Calculated properties

With r2SCAN + T-matrix and Boltzmann transport, we obtain for Co on Si's site in 3C-SiC (F-43m) (charge +1, no free-carrier scattering) (remark: this method missed its lab check on dopants that give free carriers; the defect's scattering is probably a little low; may not be converged in the phonon mesh) a lattice heat conductivity for 1 × 10¹⁷ defects per cubic centimetre at room temperature of 504 W/m-K, a phononic thermal conductivity at room temperature with 1 × 10¹⁸ defects per cubic centimeter of 495 W/m-K, a 300 K lattice thermal conductivity at a defect density of 1E19 cm-3 of 434 W/m-K, a lattice thermal conductivity at room temperature for a defect concentration of 1 × 10²⁰ cm⁻³ of 275 W/m-K and a κL at room temperature with 1 × 10²¹ defects/cm³ of 131 W/m-K.